Calculated properties

With r2SCAN+rVV10 on rev-vdW-DF2 geometries, we obtain for an ordered monolayer of the phosphonic acid C4H11O3P (R-PO(OH)2 → RPO3H* + H*, R = butyl, H* on a surface anion) on clean TiO2 anatase (101) (remark: this kind of calculation missed its lab check; at one density or more, protons moved, so the layer isn't quite the equation's product) a packing density with the lowest energy per molecule (out of 2.58, 3.45 and 5.17) of 2.58 molecules/nm².

With r2SCAN+rVV10 on rev-vdW-DF2 geometries, we obtain for an ordered monolayer of the amine C10H6F17N (R-NH2 → RNH2*, R = 1H,1H,2H,2H-perfluorodecyl) on bare monoclinic HfO2(001) (remark: this kind of calculation missed its lab check; at one density or more, includes a rearrangement of the surface) a packing density with the lowest energy per molecule (out of 1.9, 2.53 and 3.79) of 2.53 molecules/nm².

With r2SCAN+rVV10 on rev-vdW-DF2 geometries, we obtain for an ordered monolayer of the thiol C11H22S (R-SH → RS* + ½ H2, R = undec-10-enyl) on pristine Cu(111) (remark: this kind of calculation missed its lab check; without the metal adatoms that real thiolates bind) a packing density with the lowest energy per molecule (out of 3.64, 4.55 and 5.21) of 3.64 molecules/nm².

Calculations on an ordered monolayer of the thiol C8H18S (R-SH → RS* + H*, R = octyl, H* on a surface anion) on bare (-111)-oriented monoclinic ZrO2 surface with rev-vdW-DF2 (remark: this kind of calculation missed its lab check; at one density or more, protons moved, so the layer isn't quite the equation's product) yield a packing density with the lowest energy per molecule (out of 2.25 and 4.51) of 2.25 molecules/nm².

Calculations on an ordered monolayer of the thiol C12H26S (R-SH → RS* + ½ H2, R = dodecyl) on pristine W(110) with optB88-vdW on rev-vdW-DF2 geometries (remark: this kind of calculation missed its lab check) yield a packing density with the lowest energy per molecule (out of 3.54, 4.04 and 4.72) of 4.72 molecules/nm².

With r2SCAN+rVV10 on rev-vdW-DF2 geometries, we obtain for an ordered monolayer of the alkyne C8H6 (Si-H* + R-C≡CH → Si-CH=CHR*, R = phenyl) on H/Si(111) (1 ML, on-top sites) (remark: this kind of calculation missed its lab check) a packing density with the lowest energy per molecule (out of 3.13, 3.91 and 5.21) of 3.91 molecules/nm².

With r2SCAN+rVV10 on rev-vdW-DF2 geometries, we obtain for an ordered monolayer of the carboxylic acid C12H22O2 (R-COOH → RCOO* + H*, R = undec-10-enyl, H* on a surface anion) on bare Cu2O(111) (remark: this kind of calculation missed its lab check; a non-stoichiometric surface may be more stable; at one density or more, not every molecule is bonded to the surface; at one density or more, protons moved, so the layer isn't quite the equation's product; at one density or more, includes a rearrangement of the surface) a packing density with the lowest energy per molecule (out of 3.23 and 4.84) of 3.23 molecules/nm².

Calculations on an ordered monolayer of the thiol C11H24S (R-SH → RS* + ½ H2, R = undecyl) on clean (100) facet of TiN with r2SCAN+rVV10 on rev-vdW-DF2 geometries (remark: this kind of calculation missed its lab check) yield a packing density with the lowest energy per molecule (out of 3.2, 3.74 and 4.48) of 4.48 molecules/nm².

With r2SCAN+rVV10 on rev-vdW-DF2 geometries, we obtain for an ordered monolayer of the carboxylic acid C9H18O2 (R-COOH → RCOO* + ½ H2, R = octyl) on bare Ta(110) (remark: this kind of calculation missed its lab check; at one density or more, a carboxylate has bent over, and binds through its carbon too) a packing density with the lowest energy per molecule (out of 3.72, 4.35 and 5.21) of 3.72 molecules/nm².

Calculations on an ordered monolayer of the phosphonic acid C11H26NO3P (R-PO(OH)2 → RPO3H* + ½ H2, R = 11-aminoundecyl) on pristine Ru(0001) with rev-vdW-DF2 (remark: this kind of calculation missed its lab check) yield a packing density with the lowest energy per molecule (out of 3.17, 3.97 and 4.54) of 4.54 molecules/nm².

Calculations on an ordered monolayer of the amine C8H19N (R-NH2 → RNH2*, R = octyl) on bare α-Al2O3(0001) with BEEF-vdW on rev-vdW-DF2 geometries (remark: this kind of calculation missed its lab check) yield a packing density with the lowest energy per molecule (out of 2.56, 3.41 and 5.11) of 2.56 molecules/nm².

Calculations on an ordered monolayer of the thiol C10H5F17S (R-SH → RS* + ½ H2, R = 1H,1H,2H,2H-perfluorodecyl) on pristine Mo(110) with r2SCAN+rVV10 on rev-vdW-DF2 geometries (remark: this kind of calculation missed its lab check) yield a packing density with the lowest energy per molecule (out of 2.38, 2.86 and 3.58) of 2.86 molecules/nm².

With optB88-vdW on rev-vdW-DF2 geometries, we obtain for an ordered monolayer of the aminosilane C8H21NSi (O-H* + R-SiMe2(NMe2) → O-SiMe2R* + HNMe2, R = butyl) on α-quartz SiO2(0001) with 9.7 geminal silanols per nm² (remark: this kind of calculation missed its lab check) a packing density with the lowest energy per molecule (out of 1.95, 2.44 and 3.25) of 1.95 molecules/nm².

Calculations on an ordered monolayer of the phosphonic acid C12H27O3P (R-PO(OH)2 → RPO3H* + ½ H2, R = dodecyl) on bare Ag(111) with r2SCAN+rVV10 on rev-vdW-DF2 geometries (remark: this kind of calculation missed its lab check) yield a packing density with the lowest energy per molecule (out of 3.47, 3.97 and 4.63) of 3.97 molecules/nm².

With optB88-vdW on rev-vdW-DF2 geometries, we obtain for an ordered monolayer of the thiol C8H18S (R-SH → RS* + H*, R = octyl, H* on a surface anion) on bare rutile SnO2(110) (remark: this kind of calculation missed its lab check; sensitive to the slab's thickness; at one density or more, the slab's gap closes, so charge may pass between its sides) a packing density with the lowest energy per molecule (out of 2.33, 3.11 and 4.66) of 2.33 molecules/nm².

With BEEF-vdW on rev-vdW-DF2 geometries, we obtain for an ordered monolayer of the phosphonic acid C12H27O3P (R-PO(OH)2 → RPO3* + H2, R = dodecyl) on bare Co(0001) (remark: this kind of calculation missed its lab check) a packing density with the lowest energy per molecule (out of 3.17, 3.81 and 4.76) of 4.76 molecules/nm².